Computed values

DFT (LDA) predicts that alpha-ThSi2-type LaSi2 [I41/amd] has a N(E) within ~0.2 eV of EF of 0.520 states/eV per atom.
DFT-PBEsol predicts that AgCo4Ni3 [P3m1] (-2.25% biaxial strain in the (0001) plane) has a N(E) within ~0.2 eV of EF of 0.998 states/eV per atom, a spin polarization near the Fermi level of -66.44 %, a maximum site-projected spin moment of 1.706 μ_B, a strain energy per atom of 18.10 meV per atom and a ⟨σ∥⟩ (tension positive) of -12.11 GPa.